Simulation summary

Calculations on an O atom (bonded to 4 Zn; 3.30 Å from the defect) at interstitial H (charge -1; as a hydroxyl; nearest metals Zn at 2.4 Å, Zn at 2.4 Å, Zn at 2.6 Å, Zn at 2.8 Å and Zn at 2.9 Å) in amorphous In-Zn oxide (In:Zn = 1:5) with LAK on r2SCAN geometries (remark: such values missed their lab check; a learned potential made the glass; it may ionize in a larger cell; metals trap two of the electrons, and in HSE06 such forms are almost never as stable as charge +1; includes a lasting rearrangement of the glass) yield a nuclear quadrupole coupling constant C_Q of ¹⁷O of 1.06 MHz.
Calculations on an O atom (bonded to 3 In and 1 Zn; 3.79 Å from the defect) at interstitial H (charge +1; as a hydroxyl; nearest metals Zn at 2.4 Å, In at 2.5 Å, Zn at 2.6 Å, In at 2.6 Å and In at 2.7 Å) in amorphous oxide of In and Zn in the atomic ratio 1:1 with HSE06 on r2SCAN geometries (remark: such values missed their lab check; a learned potential made the glass) yield a nuclear quadrupole coupling constant C_Q of ¹⁷O of 2.20 MHz.